Within HSE06 on r²SCAN geometries, a Ga atom (bonded to 4 O; 3.71 Å from the defect) at interstitial H (charge -1; as H on metal; nearest metals Ga at 1.5 Å, Ga at 2.7 Å, Ga at 2.8 Å, Ga at 2.9 Å and Ga at 3.1 Å) in amorphous In-Ga-O with In:Ga = 1:5 (remark: such values missed their lab check; a learned potential made the glass; usually not the lowest form at this charge) is found to have a nuclear quadrupole coupling constant C_Q of ⁷¹Ga of 19.6 MHz.